At the r2SCAN+rVV10 level, the (001) surface of Ge3Mo2O12 (P2/m) shows a semilocal ionisation energy of 7.88 eV and a semilocal electron affinity of 6.45 eV.
At the r²SCAN level, the (001) surface of Ac2Se3 (I-42d) shows a semilocal ionisation energy of 4.71 eV and a semilocal electron affinity of 2.38 eV.
At the r2SCAN+rVV10 level, the Be1 Hg1 O2(001) surface (P2₁) (against: Si) shows a semilocal ionisation energy of 6.94 eV and a semilocal electron affinity of 5.43 eV.
According to r2SCAN+rVV10, the Bi1 K2 Na1 O4(101̄) surface (P2/c) (atoms: as cut, against: water) has a semilocal ionisation energy of 5.25 eV and a semilocal electron affinity of 3.61 eV.
According to r2SCAN+rVV10, the H2 Mg4 Mo2 N10 W3(0001) surface (P6₃/mmc) has a semilocal ionisation energy of 1.42 eV and a semilocal electron affinity of 0.83 eV.
At the r2SCAN+rVV10 level, the Al1 Bi1 O6 Sr2(110) surface (P2₁/c) (against: water) (remark: from the mean of two faces 1.9 eV apart; about 1.7 eV more on a face of like energy; a learned potential puts a cut that couldn't be used 0.31 J/m² lower) shows a semilocal ionisation energy of 5.27 eV and a semilocal electron affinity of 3.68 eV.
At the r2SCAN+rVV10 level, the F2 Mo2 O7 Ti1(001) surface (C2/c) (remark: from the mean of two faces 0.7 eV apart; the crystal distorts in a learned potential) shows a semilocal ionisation energy of 9.06 eV and a semilocal electron affinity of 6.94 eV.
At the r2SCAN+rVV10 level, the Cs1 Te3 Y1 Zn1(010) surface (Cmcm) shows a semilocal ionisation energy of 2.69 eV and a semilocal electron affinity of 1.08 eV.
At the r2SCAN+rVV10 level, the (001) surface of stannite Cu2CdSiTe4 (I-42m) (against: TiO2) shows a semilocal ionisation energy of 4.60 eV and a semilocal electron affinity of 3.85 eV.
At the r2SCAN+rVV10 level, the (001) surface of NaBa7MnMo7O32 (P-4) (remark: from the mean of two faces 0.4 eV apart) shows a semilocal ionisation energy of 7.40 eV and a semilocal electron affinity of 5.83 eV.
According to r²SCAN, the Hf1 O6 Ta1 Y1(201) surface (P2₁2₁2₁) (against: GaAs) (remark: about 0.8 eV more on a face of like energy) has a semilocal ionisation energy of 6.69 eV and a semilocal electron affinity of 1.97 eV.
According to r2SCAN+U+rVV10, the Ni6 O17 V2 W2(0001) surface (R32) has a semilocal ionisation energy of 9.39 eV and a semilocal electron affinity of 7.47 eV.